Computed values

* S-for-Al substitution at the Σ5 (310)[001] STGB of θ-CuAl2, one solute per 0.91 nm² of boundary area: RPBE (remark: not checked against measurements) Rice-Wang change in the work of separation per solute atom (negative if embrittling) (solute at its most stable site on either fracture surface) -1.06 eV
* B at the Mo/TaN coincidence phase boundary, (110) plane of Mo against the N-terminated (0001) plane of WC-type TaN, solute coverage 1 atom per 1.05 nm², 15:14 coincidence cell, 0.4° rotation, TaN strained 1.4% and -0.7%: r2SCAN meta-GGA (remark: this method missed its lab check; an idealized interface, with no sites tried inside the TaN; the fracture surfaces are metastable) Rice-Wang change in the work of separation per solute atom (negative if embrittling) (solute on the TaN fracture surface) -1.42 eV, change in the work of separation per area (solute on the TaN fracture surface) -0.22 J/m²
* Si at the fcc Ir Σ9 (114)[1-10] symmetric tilt GB, one solute per 1.25 nm² of boundary area: RPBE (remark: only its sign in r2SCAN was checked against measurements; the parted cell's thin grains changed as it relaxed) Rice-Wang change in the work of separation per solute atom (negative if embrittling) (solute left where the cleavage finds it) -0.27 eV
* Al at the (530)[001] Σ17 symmetric tilt GB in bcc Mo, one solute per 0.87 nm² of boundary area: RPBE (remark: only its sign in r2SCAN was checked against measurements) Rice-Wang change in the work of separation per solute atom (negative if embrittling) (solute at its most stable site on either fracture surface) -0.97 eV
* P on the Ti site at the (131) twin boundary in C54 TiSi2, A = 0.73 nm² per solute, unit cell set with c > b > a: RPBE (remark: not checked against measurements) Rice-Wang change in the work of separation per solute atom (negative if embrittling) (solute at its most stable site on either fracture surface) -1.94 eV
* Ti at the Ru(0001)/TiN(111) coincidence interface with N-terminated TiN, solute coverage 1 atom per 1.01 nm², 16:13 coincidence cell, 13.9° rotation, TiN strained 0.3% and 0.3%: r2SCAN meta-GGA (remark: this method missed its lab check; an idealized interface, with no sites tried inside the TiN) Rice-Wang change in the work of separation per solute atom (negative if embrittling) (solute on the TiN fracture surface) -0.59 eV, change in the work of separation per area (solute on the TiN fracture surface) -0.09 J/m²
* S segregated to the coincidence interface between Mo(001) and TiN(001), solute coverage 1 atom per 0.79 nm², 8:9 coincidence cell, 45° rotation, TiN strained -0.7% and -0.7%: DFT (PBEsol) (remark: the same calculation in r2SCAN missed its lab check; an idealized interface, with no sites tried inside the TiN) Rice-Wang change in the work of separation per solute atom (negative if embrittling) (solute on the Mo fracture surface) -2.75 eV
* W substituting for Al at the Σ3 (112)[1-10] symmetric tilt grain boundary in CsCl-type RuAl, one solute atom per 0.87 nm²: DFT (PBEsol) (remark: not checked against measurements) Rice-Wang change in the work of separation per solute atom (negative if embrittling) (solute at its most stable site on either fracture surface) 0.33 eV
* Ti at the Σ13 (320)[001] symmetric tilt grain boundary in fcc Cu, one solute atom per 0.69 nm²: DFT (PBEsol) (remark: only its sign in r2SCAN was checked against measurements) Rice-Wang change in the work of separation per solute atom (negative if embrittling) (solute at its most stable site on either fracture surface) 0.30 eV
* Cl substituting for Cu at the coincidence interface of Al-terminated θ-CuAl2(001) with Ti(0001), areal solute density 1/1.08 nm⁻², commensurate 3:15 surface cells, θ = 15°, ε(Ti) = 0.1%, -3.6%: DFT (PBEsol) (remark: the same calculation in r2SCAN missed its lab check; an idealized interface, with no sites tried inside the Ti; the partner has distorted; the interface was relaxed in a higher electronic state; the conductor would break within itself first) Rice-Wang change in the work of separation per solute atom (negative if embrittling) (solute on the Ti fracture surface) -2.08 eV
* Al3Sc (L12, Cu3Au structure type), Σ5 (210)[001] symmetric tilt GB, Ag on Al site, one solute per 1.12 nm² of boundary area: RPBE (remark: not checked against measurements) Rice-Wang change in the work of separation per solute atom (negative if embrittling) (solute left where the cleavage finds it) 0.54 eV
* Cu-for-Al substitution at the Σ5 (310)[001] symmetric tilt grain boundary in IrAl of CsCl type, one solute per 0.85 nm² of boundary area: r2SCAN meta-GGA (remark: not checked against measurements) Rice-Wang change in the work of separation per solute atom (negative if embrittling) (solute at its most stable site on either fracture surface) 0.76 eV, change in the work of separation per area (solute at its most stable site on either fracture surface) 0.14 J/m², free-surface segregation energy from a substitutional site in bulk IrAl (negative if bound) (solute at its most stable site on either fracture surface) 0.70 eV
* Zr at the coincidence interface of Cu(111) with Ta-terminated WC-type TaN(0001), one solute atom per 0.66 nm², matched at 4:3 surface cells, rotated by 30°, TaN strained by -0.6% and -0.6%: RPBE (remark: the same calculation in r2SCAN missed its lab check; an idealized interface, with no sites tried inside the TaN; the conductor would break within itself first) Rice-Wang change in the work of separation per solute atom (negative if embrittling) (solute on the TaN fracture surface) 0.07 eV
* interstitial H at the coincidence interface of tetragonal MoSi2(110) with Ti(0001), areal solute density 1/0.71 nm⁻², commensurate 4:9 surface cells, θ = 0.1°, ε(Ti) = 2.8%, 2.5%: DFT (PBEsol) (remark: the same calculation in r2SCAN missed its lab check; an idealized interface, with no sites tried inside the Ti; the conductor would break within itself first) Rice-Wang change in the work of separation per solute atom (negative if embrittling) (solute on the Ti fracture surface) -0.50 eV
* N segregated to the Rh(111)/Ru(0001) coherent interface, areal solute density 1/0.75 nm⁻², commensurate 1:1 surface cells, θ = 0°, ε(Ru) = -0.6%, -0.6%: DFT (PBEsol) (remark: the same calculation in r2SCAN missed its lab check; an idealized interface, with no sites tried inside the Ru; the conductor would break within itself first) Rice-Wang change in the work of separation per solute atom (negative if embrittling) (solute on the Rh fracture surface) -2.11 eV
* Re at the Mo(110)/β-Si3N4(0001) coincidence interface, solute coverage 1 atom per 1.05 nm², 15:2 coincidence cell, 19.5° rotation, Si3N4 strained 3.6% and 1.5%: RPBE (remark: the same calculation in r2SCAN missed its lab check; an idealized interface, with no sites tried inside the Si3N4; the fracture surfaces are metastable; includes a transfer of charge that parted faces wouldn't have) Rice-Wang change in the work of separation per solute atom (negative if embrittling) (solute on the Si3N4 fracture surface) 1.57 eV
* Pt at the (10-12)[1-210] symmetric tilt grain boundary in hcp Ru, one solute atom per 0.69 nm²: DFT (PBEsol) (remark: only its sign in r2SCAN was checked against measurements) Rice-Wang change in the work of separation per solute atom (negative if embrittling) (solute at its most stable site on either fracture surface) -0.62 eV
* C on a Si site at the Σ5 (310)[001] symmetric tilt grain boundary of CaF2-type CoSi2, one solute per 0.89 nm² of boundary area: r2SCAN meta-GGA (remark: not checked against measurements; the host has moments that may be an artifact; the fracture surfaces are metastable) Rice-Wang change in the work of separation per solute atom (negative if embrittling) (solute at its most stable site on either fracture surface) -0.16 eV, change in the work of separation per area (solute at its most stable site on either fracture surface) -0.03 J/m², free-surface segregation energy from a substitutional site in bulk CoSi2 (negative if bound) (solute at its most stable site on either fracture surface) -2.29 eV
* RuAl(110)/Ti(0001) coincidence interface containing interstitial carbon, areal solute density 1/1.26 nm⁻², commensurate 10:18 surface cells, θ = 5.3°, ε(Ti) = -2.2%, -4.2%: DFT (PBEsol) (remark: the same calculation in r2SCAN missed its lab check; an idealized interface, with no sites tried inside the Ti; a lower, rearranged form isn't counted; the conductor would break within itself first) Rice-Wang change in the work of separation per solute atom (negative if embrittling) (solute on the RuAl fracture surface) 0.64 eV
* W_Al at the Σ3 (112)[1-10] STGB in CsCl-type RhAl, one solute per 0.87 nm² of boundary area: r2SCAN meta-GGA (remark: not checked against measurements) Rice-Wang change in the work of separation per solute atom (negative if embrittling) (solute left where the cleavage finds it) 0.64 eV, change in the work of separation per area (solute left where the cleavage finds it) 0.12 J/m², free-surface segregation energy from a substitutional site in bulk RhAl (negative if bound) (solute left where the cleavage finds it) -0.27 eV
* Al at the coincidence interface of Cu(111) with N-terminated TiN(111), one solute atom per 0.66 nm², matched at 4:3 surface cells, rotated by 30°, TiN strained by -2.4% and -2.4%: RPBE (remark: the same calculation in r2SCAN missed its lab check; an idealized interface, with no sites tried inside the TiN) Rice-Wang change in the work of separation per solute atom (negative if embrittling) (solute on the Cu fracture surface) 0.46 eV
* Cl at the fcc Rh Σ9 (114)[1-10] symmetric tilt GB, one solute per 1.23 nm² of boundary area: RPBE (remark: only its sign in r2SCAN was checked against measurements; the fracture surfaces are metastable) Rice-Wang change in the work of separation per solute atom (negative if embrittling) (solute at its most stable site on either fracture surface) -4.30 eV
* Cu on the W site at the coincidence interface between tetragonal WSi2(110) and Ti-terminated TiN(111), solute coverage 1 atom per 0.71 nm², 4:9 coincidence cell, 0.2° rotation, TiN strained 1.2% and 0.4%: RPBE (remark: the same calculation in r2SCAN missed its lab check; an idealized interface, with no sites tried inside the TiN; the conductor would break within itself first) Rice-Wang change in the work of separation per solute atom (negative if embrittling) (solute on the WSi2 fracture surface) -0.73 eV
* C_i at the (110) twin boundary in MnP-type NiSi, one solute per 0.68 nm² of boundary area: DFT (PBEsol) (remark: not checked against measurements; the fracture surfaces are metastable) Rice-Wang change in the work of separation per solute atom (negative if embrittling) (solute at its most stable site on either fracture surface) -1.07 eV
* interstitial O at the Al3Sc(111)/N-terminated TiN(111) coincidence interface, solute coverage 1 atom per 0.87 nm², 1:4 coincidence cell, 0° rotation, TiN strained -3.4% and -3.4%: r2SCAN meta-GGA (remark: this method missed its lab check; an idealized interface, with no sites tried inside the TiN; the fracture surfaces are metastable; the conductor would break within itself first) Rice-Wang change in the work of separation per solute atom (negative if embrittling) (solute on the Al3Sc fracture surface) -0.62 eV, change in the work of separation per area (solute on the Al3Sc fracture surface) -0.11 J/m²
* Mo(110)/BCC Ta(110) coincidence interface doped with N, areal solute density 1/0.63 nm⁻², commensurate 9:8 surface cells, θ = 19.5°, ε(Ta) = 1.1%, 1.1%: r2SCAN meta-GGA (remark: this method missed its lab check; an idealized interface, with no sites tried inside the Ta; an atom of the conductor has entered the other material) Rice-Wang change in the work of separation per solute atom (negative if embrittling) (solute on the Mo fracture surface) -0.28 eV, change in the work of separation per area (solute on the Mo fracture surface) -0.07 J/m²
* W_Al at the Σ3 (112)[1-10] STGB in CsCl-type NiAl, one solute per 0.80 nm² of boundary area: DFT (PBEsol) (remark: not checked against measurements) Rice-Wang change in the work of separation per solute atom (negative if embrittling) (solute at its most stable site on either fracture surface) -0.26 eV
* interstitial C at the metastable form of the coincidence interface of Al-terminated θ-CuAl2(001) with Ta-terminated WC-type TaN(0001), solute coverage 1 atom per 1.08 nm², 3:15 coincidence cell, 15° rotation, TaN strained 0.1% and -3.7%: r2SCAN meta-GGA (remark: this method missed its lab check; an idealized interface, with no sites tried inside the TaN; the clean interface may be only metastable; the host has moments that may be an artifact; the conductor would break within itself first; the fracture surfaces are metastable) Rice-Wang change in the work of separation per solute atom (negative if embrittling) (solute on the CuAl2 fracture surface) -0.25 eV, change in the work of separation per area (solute on the CuAl2 fracture surface) -0.04 J/m²
* Cl substituting for W at the coincidence interface of tetragonal WSi2(110) with Si-terminated 3C-SiC(111), solute coverage 1 atom per 0.71 nm², 4:9 coincidence cell, 0.2° rotation, SiC strained -1.7% and -2.5%: DFT (PBEsol) (remark: the same calculation in r2SCAN missed its lab check; an idealized interface, with no sites tried inside the SiC) Rice-Wang change in the work of separation per solute atom (negative if embrittling) (solute on the WSi2 fracture surface) -2.89 eV
* Cl-for-Al substitution at the coincidence-type interphase boundary between (111)-oriented Al3Sc and (0001)-oriented Ru, areal solute density 1/0.87 nm⁻², commensurate 3:13 surface cells, θ = 16.1°, ε(Ru) = 2.7%, 2.7%: r2SCAN meta-GGA (remark: this method missed its lab check; an idealized interface, with no sites tried inside the Ru; the two sides sheared, so it depends on the coverage; the conductor would break within itself first) Rice-Wang change in the work of separation per solute atom (negative if embrittling) (solute on the Ru fracture surface) -1.94 eV, change in the work of separation per area (solute on the Ru fracture surface) -0.36 J/m²
* interstitial F at the coincidence interface of Al-terminated θ-CuAl2(001) with TiN(001), one solute atom per 0.72 nm², matched at 1:4 surface cells, rotated by 0°, TiN strained by 0.3% and 0.3%: RPBE (remark: the same calculation in r2SCAN missed its lab check; an idealized interface, with no sites tried inside the TiN) Rice-Wang change in the work of separation per solute atom (negative if embrittling) (solute on the TiN fracture surface) -0.62 eV
* As substituting for Si at the (114)[1-10] symmetric tilt grain boundary in C11b WSi2, one solute atom per 0.82 nm²: DFT (PBEsol) (remark: not checked against measurements) Rice-Wang change in the work of separation per solute atom (negative if embrittling) (solute left where the cleavage finds it) -0.28 eV